Simulation summary

Y4RuAu (C2/c) by r2SCAN => average volume per atom 26.1 Å3/atom
ZrTi2TaN4 (P2/m) by r2SCAN => volume-normalized absorption cross section of a small nanosphere in water (400–700 nm) 51 μm²/μm³, volume-normalized absorption cross section of a small nanosphere in water (700–1350 nm) 1.1 μm²/μm³
La2Ir3AgGe4 (P-4m2) by r2SCAN => plasma energy ħω_p 3.89 eV, Fermi-surface rms average of vF 4.92 ×10⁵ m/s, λ × ρ0 16.7 ×10⁻¹⁶ Ω m², minimum unscreened plasma frequency 1.95 eV, largest principal plasma frequency 4.56 eV, product of resistivity and electron mean free path along the most favourable axis 12.2 ×10⁻¹⁶ Ω m²
LaAuOSe (Cmme) by HSE06 => calculated VBM–CBM gap 1.59 eV
Sc3Pd2CuAl3 (P-62m) by r2SCAN => plasma energy ħω_p 4.11 eV, Fermi-surface rms average of vF 4.68 ×10⁵ m/s, λ × ρ0 15.1 ×10⁻¹⁶ Ω m², minimum unscreened plasma frequency 3.13 eV, largest principal plasma frequency 5.57 eV, product of resistivity and electron mean free path along the most favourable axis 9.66 ×10⁻¹⁶ Ω m²
MnAu3Ga (Cmcm) by r2SCAN => net magnetization 0.00 μB/atom
Mg6PdSn (P4/mmm) by r2SCAN => spectral reflectance R(λ) at 450 nm 73 %, spectral reflectance R(λ) at 550 nm 70 %, spectral reflectance R(λ) at 633 nm 75 %, spectral reflectance R(λ) at 650 nm 75 %
La3Ir7Ga2 (R-3m) by r2SCAN => n(La 5d) per atom summed over filled states 2.2, DOS-weighted average of E − EF over occupied La 5d states -3.04 eV, n(La 4f) per atom summed over filled states 0.2, DOS-weighted average of E − EF over occupied La 4f states -2.07 eV, n(Ir 5d) per atom summed over filled states 7.9, DOS-weighted average of E − EF over occupied Ir 5d states -2.86 eV
FrHgSbTe3 (P2_1/m) by r2SCAN+rVV10 => shortest Hg–Te distance 2.83 Å, shortest Sb–Te distance 2.84 Å, shortest Fr–Te distance 3.88 Å
MnZn (P4/nmm) by r2SCAN => volume-normalized absorption cross section of a small nanosphere in water (400–700 nm) 16 μm²/μm³, volume-normalized absorption cross section of a small nanosphere in water (700–1350 nm) 6.0 μm²/μm³
HfPd2Pt5 (Fmmm) by r2SCAN => volume-normalized absorption cross section of a small nanosphere in water (400–700 nm) 12 μm²/μm³, volume-normalized absorption cross section of a small nanosphere in water (700–1350 nm) 2.9 μm²/μm³
Al(TeO3)F (P21/c) by r2SCAN => principal EFG component Vzz at the F site 6.20 ×10²¹ V/m², quadrupole asymmetry parameter for fluorine 0.75
C10H12N2O10S2Zn (P2_1/c) by r2SCAN+rVV10 => formation energy from the elements -0.65 eV atom⁻¹
Sr5Mg4In4 (I4/m) by r2SCAN => ⟨V_Bader⟩(Sr) 25.5 Å³, ⟨V_Bader⟩(Mg) 13.4 Å³, ⟨V_Bader⟩(In) 58.8 Å³
HfAs8O18 (C2/c) by r2SCAN => n(O 2p) per atom summed over filled states 4.9, band center ε_2p − E_VBM of occupied O states -3.04 eV
Zn3P2S8 (P-3m1) by r2SCAN => n(Zn 3d) per atom summed over filled states 10, band center ε_3d − E_VBM of occupied Zn states -6.28 eV, n(P 3p) per atom summed over filled states 2.8, n(S 3p) per atom summed over filled states 4.7, band center ε_3p − E_VBM of occupied S states -2.70 eV
CsIrS2 (R-3m) by r2SCAN => formation energy relative to the convex hull 18 meV per atom, atomisation energy per atom 4.24 eV atom⁻¹, calculated density 7.21 g/cc, energy of formation including the spin-orbit interaction -0.810 eV atom⁻¹
K2BeO2 (P21/c) by r2SCAN => pressure derivative of the band gap 154 meV/GPa, calculated dE_g/d ln V -5.93 eV, calculated V(∂Eg^dir/∂V) -6.04 eV, bulk modulus 38.4 GPa
BaPtCuZn (R3m) by r2SCAN => principal EFG component Vzz at the Ba site -15.3 ×10²¹ V/m², quadrupole asymmetry parameter for barium 0.00, Ba quadrupolar coupling constant CQ (absolute value) 87.0 MHz, maximum barium nuclear quadrupole resonance (NQR) frequency 43.5 MHz, principal EFG component Vzz at the Cu site 6.34 ×10²¹ V/m², quadrupole asymmetry parameter for copper 0.00
CuGeSe3 (C2/m) by r2SCAN+rVV10 => mean Bader effective charge QB of Cu 0.52 e, mean Bader effective charge QB of Ge 0.95 e, mean Bader effective charge QB of Se -0.49 e
Ca2LaCu2GaO7 (Ima2) by r2SCAN+U => ⟨V_Bader⟩(Ca) 12.3 Å³, ⟨V_Bader⟩(La) 17.1 Å³, ⟨V_Bader⟩(Cu) 10.0 Å³, ⟨V_Bader⟩(Ga) 9.2 Å³, ⟨V_Bader⟩(O) 13.7 Å³
CaRhSbO6 (P-31c) by r2SCAN => logarithmic volume derivative of the magnetic moment 0.04, bulk modulus 97.8 GPa
Cs2KAg3As2 (R-3m) by r2SCAN+rVV10 => mean Bader effective charge QB of Cs 0.69 e, mean Bader effective charge QB of K 0.82 e, mean Bader effective charge QB of Ag -0.13 e, mean Bader effective charge QB of As -0.90 e
Ni3Cr10O18 (P-3) by r2SCAN+U => K/μ 1.94, longitudinal elastic wave velocity (vl) 8.28 km s⁻¹, shear sound velocity 4.58 km s⁻¹, average sound velocity 5.10 km s⁻¹, Debye characteristic temperature 713 K, lower limit of lattice thermal conductivity 2.1 W/mK
InSn5 (P-1) by r2SCAN => CIELAB lightness L* 94, a* (CIELAB colour) -1, b* value -1, C* value in CIELAB color space 2
Ti5Rh4Ga (P4/mmm) by r2SCAN => CIELAB lightness L* 74, a* (CIELAB colour) 2, b* value 0.00, C* value in CIELAB color space 2
PtAu2Al6 (Immm) by r2SCAN => bulk modulus B 124 GPa
Sc6CrTe2 (P-62m) by r2SCAN => net magnetization 0.00 μB/atom
SrAuZn2Ga (Imm2) by r2SCAN => formation energy from the elements -0.44 eV atom⁻¹
Ti2TaCu (P4/mmm) by r2SCAN => D(EF) with spin-orbit interaction 1.06 per eV per atom, cohesive energy with SOC 5.19 eV atom⁻¹
CsGeSb (P3m1) by r2SCAN+rVV10 => m* of holes parallel to the (001) plane 0.22 mₑ, hole effective mass along the c axis 0.16 mₑ
β-CsBiS2 (P21/c) by r2SCAN+rVV10 => principal EFG component Vzz at the Cs site 6.65 ×10²¹ V/m², quadrupole asymmetry parameter for cesium 0.90, Cs quadrupolar coupling constant CQ (absolute value) 0.552 MHz, maximum cesium nuclear quadrupole resonance (NQR) frequency 0.108 MHz, principal EFG component Vzz at the Bi site 33.6 ×10²¹ V/m², quadrupole asymmetry parameter for bismuth 0.84